{"formula": "TiN", "sg": "Fm-3m", "case": "A step (close-packed, with a square microfacet) on the Ti-ended (111) surface, unreconstructed, one layer high, from the vicinal (223) surface with terraces 12.0 Å wide, lowest-energy edge termination in PBEsol at midway chemical potentials, whose least coordinated atom is N with 3 neighbours, with 1.3 more N atoms per period than the crystal and its terraces would have, for the N atom with 5 neighbours within 2.53 Å", "xc": "PBEsol", "outward displacement from the bulk site (normal to the vicinal surface) [Å]": 0.05, "mean change in its bond lengths from the bulk [%]": -2.0}
{"formula": "cubic Ta (tantalum metal)", "sg": "Im-3m, No. 229", "case": "step kink (step edge ∥ [001]) on the (110) surface, Ta atom with coordination number 12 (cutoff 3.41 Å) on the unreconstructed (10 5 -1) vicinal surface, kink spacing 8.2 Å, terrace width 7.0 Å", "xc": "PBEsol", "outward displacement from the bulk site (normal to the vicinal surface) [Å]": 0.05, "mean change in its bond lengths from the bulk [%]": -0.3, "centre of its occupied d states (relative to the Fermi level) [eV]": -1.71}
{"formula": "tetragonal TiO2 (titania)", "sg": "P4_2/mnm, No. 136", "case": "(111) slab, rutile-type structure, 15.3 Å slab, relaxed in the 1×1 cell, a corrugated cut whose sides interlock by 0.24 Å, with O outermost on both sides, on one of the slab's two faces, for the Ti atom 0.57 Å below the outermost atom", "xc": "r2SCAN", "remark": "may depend on the slab's thickness; the clean faces are a reconstruction, which may need heat to form", "outward displacement from the bulk site [Å]": 0.86, "lateral displacement from the bulk site [Å]": 1.94, "Bader charge [e]": 2.24, "shortest Ti-O distance [Å]": 1.759}
{"formula": "hexagonal ZrB2 (zirconium diboride)", "sg": "P6/mmm, No. 191", "case": "(10-10) slab, AlB2-type, 16.5 Å thick, relaxed p(1×1) cell, d(cut) = 0.91 Å, B termination opposite Zr termination, Zr side, B at 0.85 Å below the surface-most atom", "xc": "r2SCAN", "remark": "r2SCAN probably overstates the clean faces' magnetism", "outward displacement from the bulk site [Å]": 0.00, "lateral displacement from the bulk site [Å]": 0.00, "Bader charge [e]": -1.26, "shortest B-B distance [Å]": 1.82}
{"formula": "cubic CuBe", "sg": "Pm-3m, No. 221", "case": "(211) slab, 16.4 Å slab model cleaved across an interlayer gap of 1.09 Å, relaxed with (1×1) periodicity, each face ending in Cu and Be, Cu atom 2.07 Å deeper than the atom nearest the vacuum", "xc": "r2SCAN", "outward displacement from the bulk site [Å]": -0.05, "lateral displacement from the bulk site [Å]": 0.07, "Bader charge [e]": -1.44, "shortest Cu-Be distance [Å]": 2.182}